DFT results

orthorhombic Ba2CaPd3O6 [Fmmm, #69]; r2SCAN+rVV10; theoretical density 6.53 g cm⁻³; formation energy ΔEcp relative to the most competing phases 3 meV per atom; crystal binding energy relative to isolated atoms 5.02 eV per atom
tetragonal Al4GeSb2Te [I-42m, #121]; r2SCAN+rVV10; theoretical density 4.11 g cm⁻³; formation energy ΔEcp relative to the most competing phases 5 meV per atom; crystal binding energy relative to isolated atoms 3.63 eV per atom
CsNb3O6 [R-3]; r2SCAN+rVV10; theoretical density 4.98 g cm⁻³; formation energy ΔEcp relative to the most competing phases 75 meV per atom; crystal binding energy relative to isolated atoms 6.45 eV per atom
Hf3NbFe4Sn4 [P-43m]; r2SCAN; theoretical density 9.36 g cm⁻³; crystal binding energy relative to isolated atoms 4.89 eV per atom; D(EF) 0.30 per eV per atom
Ta49As6Se17 [Pmm2]; r2SCAN+rVV10; theoretical density 13.38 g cm⁻³; formation energy ΔEcp relative to the most competing phases 44 meV per atom; crystal binding energy relative to isolated atoms 7.04 eV per atom; D(EF) 0.43 per eV per atom
CdI2-type SiS2; optB86b-vdW; theoretical density 2.79 g cm⁻³; formation energy ΔEcp relative to the most competing phases 55 meV per atom; vs experimental value: SiS2 (Ibam): density 2020 kg/m³ (298 K)
orthorhombic Ru2IrPt2Au2 [Pnma, #62]; r2SCAN; theoretical density 18.34 g cm⁻³; formation energy ΔEcp relative to the most competing phases 42 meV per atom; crystal binding energy relative to isolated atoms 5.41 eV per atom; D(EF) 0.62 per eV per atom
trigonal Mg6Al2O9 [P-31m, #162]; r2SCAN; theoretical density 3.64 g cm⁻³; formation energy ΔEcp relative to the most competing phases 75 meV per atom; crystal binding energy relative to isolated atoms 5.54 eV per atom
monoclinic ordered Sn0.25Ge0.75Se [Pm, #6]; r2SCAN+rVV10; theoretical density 5.52 g cm⁻³; formation energy ΔEcp relative to the most competing phases 31 meV per atom; crystal binding energy relative to isolated atoms 3.56 eV per atom
monoclinic CsSc17Hf5Se24S12 [P2/m, #10]; r2SCAN+rVV10; theoretical density 4.38 g cm⁻³; formation energy ΔEcp relative to the most competing phases 30 meV per atom; crystal binding energy relative to isolated atoms 5.44 eV per atom
monoclinic Ta4Ir5Ga [C2/m, #12]; r2SCAN; theoretical density 18.75 g cm⁻³; crystal binding energy relative to isolated atoms 7.63 eV per atom; D(EF) 0.553 per eV per atom
Sc3Ag2Zn2 [Immm]; r2SCAN; theoretical density 5.98 g cm⁻³; formation energy ΔEcp relative to the most competing phases 96 meV per atom; crystal binding energy relative to isolated atoms 3.23 eV per atom; D(EF) 0.74 per eV per atom
trigonal NiIrSb2 [P-3m1, #164]; r2SCAN; theoretical density 11.14 g cm⁻³; formation energy ΔEcp relative to the most competing phases 58 meV per atom; crystal binding energy relative to isolated atoms 4.48 eV per atom; D(EF) 0.42 per eV per atom
orthorhombic Cu7Ag [Pmmm, #47]; r2SCAN; theoretical density 9.39 g cm⁻³; formation energy ΔEcp relative to the most competing phases 50 meV per atom; crystal binding energy relative to isolated atoms 3.72 eV per atom; D(EF) 0.27 per eV per atom
monoclinic Li4MgGa2SnO8 [C2/m, #12]; r2SCAN; theoretical density 4.90 g cm⁻³; formation energy ΔEcp relative to the most competing phases 43 meV per atom; crystal binding energy relative to isolated atoms 4.69 eV per atom
hexagonal Ga6As4O15 [P6_3mc, #186]; r2SCAN; theoretical density 4.91 g cm⁻³; crystal binding energy relative to isolated atoms 4.54 eV per atom
AgAl5Te8 [P-42m]; r2SCAN+rVV10; theoretical density 4.81 g cm⁻³; formation energy ΔEcp relative to the most competing phases 9 meV per atom; crystal binding energy relative to isolated atoms 3.46 eV per atom
orthorhombic Na2LaO(PO4) [Pna2_1, #33]; PBEsol; theoretical density 4.00 g cm⁻³; formation energy ΔEcp relative to the most competing phases 61 meV per atom
monoclinic Bi7Cu8GeS16 [Pm, #6]; r2SCAN; theoretical density 6.14 g cm⁻³; formation energy ΔEcp relative to the most competing phases 29 meV per atom; crystal binding energy relative to isolated atoms 3.42 eV per atom; D(EF) 0.22 per eV per atom
Ti4Au4N3 [R-3m]; r2SCAN; theoretical density 11.75 g cm⁻³; formation energy ΔEcp relative to the most competing phases 26 meV per atom; crystal binding energy relative to isolated atoms 5.43 eV per atom; D(EF) 0.43 per eV per atom
HoCoSn [Pnma]; r2SCAN; theoretical density 9.20 g cm⁻³; formation energy ΔEcp relative to the most competing phases 39 meV per atom; D(EF) 0.52 per eV per atom
monoclinic Cs2Zr27Bi18N18 [C2/m, #12]; r2SCAN; theoretical density 7.63 g cm⁻³; formation energy ΔEcp relative to the most competing phases 67 meV per atom; crystal binding energy relative to isolated atoms 5.53 eV per atom; D(EF) 0.35 per eV per atom
Sc8C4N [R-3m]; r2SCAN; theoretical density 3.40 g cm⁻³; formation energy ΔEcp relative to the most competing phases 36 meV per atom; crystal binding energy relative to isolated atoms 6.00 eV per atom; D(EF) 0.21 per eV per atom
monoclinic CuAlTe2 [P2_1/c, #14]; r2SCAN+rVV10; theoretical density 5.34 g cm⁻³; crystal binding energy relative to isolated atoms 3.60 eV per atom; vs experimental value: CuAlTe2 (chalcopyrite, I-42d): density 5.5 g/cm³
ramsdellite TiO2; r2SCAN; theoretical density 3.90 g cm⁻³; formation energy ΔEcp relative to the most competing phases 57 meV per atom; crystal binding energy relative to isolated atoms 6.72 eV per atom; vs experimental value: density 3.87 g/cm³ (TiO2-R (ramsdellite)); TiO2 (phase not stated): cohesive energy 6.62 eV per atom
Hf4Ni15Sn [P4/mmm]; r2SCAN; theoretical density 11.31 g cm⁻³; formation energy ΔEcp relative to the most competing phases 15 meV per atom; crystal binding energy relative to isolated atoms 5.34 eV per atom; D(EF) 0.09 per eV per atom
monoclinic PdAuSe4 [C2/m, #12], spin-unpolarized; r2SCAN+rVV10; theoretical density 8.38 g cm⁻³; crystal binding energy relative to isolated atoms 3.31 eV per atom; D(EF) 0.35 per eV per atom
trigonal NaLiSiB3 [P-3m1, #164]; r2SCAN+rVV10; theoretical density 1.81 g cm⁻³; formation energy ΔEcp relative to the most competing phases 115 meV per atom; crystal binding energy relative to isolated atoms 4.48 eV per atom
tetragonal Ag2CuPSe4 [I-4, #82]; r2SCAN; theoretical density 5.58 g cm⁻³; formation energy ΔEcp relative to the most competing phases 12 meV per atom; crystal binding energy relative to isolated atoms 3.06 eV per atom
triclinic Ba6Sr4V6O25 [P1, #1]; r2SCAN; theoretical density 4.45 g cm⁻³; formation energy ΔEcp relative to the most competing phases 26 meV per atom; crystal binding energy relative to isolated atoms 5.99 eV per atom
monoclinic La3YS6 [C2/m, #12]; r2SCAN; theoretical density 3.90 g cm⁻³; formation energy ΔEcp relative to the most competing phases 129 meV per atom; crystal binding energy relative to isolated atoms 5.73 eV per atom
orthorhombic Cs2TiTe3 [Cmcm, #63]; r2SCAN+rVV10; theoretical density 4.62 g cm⁻³; formation energy ΔEcp relative to the most competing phases -25 meV per atom; crystal binding energy relative to isolated atoms 3.47 eV per atom